| Formula | System | Theory | Remark | Result |
|---|---|---|---|---|
| gaseous MoCl(CO)4 | name: tetracarbonylchloromolybdenum | ωB97M-V//ωB97X-D3(BJ) | - | GS spin multiplicity 2 |
| gaseous SiCl2 | - | ωB97M-V//PBE0-D3(BJ) | - | multiplicity of the most stable spin state 1 |
| gaseous Pt(cyclo[C(CH2)CHCHCHCH])(CH3)3 | - | ωB97M-V//ωB97X-D3(BJ) | - | GS spin multiplicity 2 |
| gaseous SnFCl2⁺ | cation of: dichlorofluorotin | ωB97M-V//ωB97X-D3(BJ) | - | GS spin multiplicity 1 |
| gaseous NbF2 | name: niobium difluoride | ωB97M-V//ωB97X-D3(BJ) | - | GS spin multiplicity 4 |
| gaseous Ge(iPr-amd)2 | iPr-amd: N,N'-diisopropylacetamidinato | ωB97M-V//PBE0-D3(BJ) | - | multiplicity of the most stable spin state 1 |
| gaseous IrH2Cl2⁻ | anion of: dichlorodihydridoiridium | ωB97M-V//ωB97X-D3(BJ) | - | GS spin multiplicity 1 |
| gaseous Rh(CO)4⁺ | cation of: tetracarbonylrhodium | ωB97M-V//ωB97X-D3(BJ) | - | GS spin multiplicity 1 |
| gaseous Rh(acac) | name: (acetylacetonato)rhodium | ωB97M-V//ωB97X-D3(BJ) | a ground state's spin is unsure; spin-contaminated | GS spin multiplicity 1 |
| gaseous [W(NH2)5]2 | - | ωB97M-V//PBE0-D3(BJ) | spin-contaminated; a ground state's spin is unsure | multiplicity of the most stable spin state 1 |
| gaseous Ni(SiH3)Cp | - | ωB97M-V//ωB97X-D3(BJ) | - | GS spin multiplicity 3 |
| gaseous RhOI⁺ | cation of: iodooxorhodium | ωB97M-V//ωB97X-D3(BJ) | a ground state's spin is unsure | GS spin multiplicity 4 |
| gaseous LaCp2⁻ | anion of: bis(cyclopentadienyl)lanthanum | ωB97M-V//ωB97X-D3(BJ) | a ground state's spin is unsure; spin-contaminated | GS spin multiplicity 1 |
| gaseous TiCl⁻ | anion of: titanium monochloride | ωB97M-V//ωB97X-D3(BJ) | - | GS spin multiplicity 3 |
| gaseous W(OH)⁺ | cation of: hydroxotungsten | ωB97M-V//ωB97X-D3(BJ) | - | GS spin multiplicity 5 |
| gaseous TaClBr⁻ | anion of: bromochlorotantalum | ωB97M-V//ωB97X-D3(BJ) | a ground state's spin is unsure | GS spin multiplicity 3 |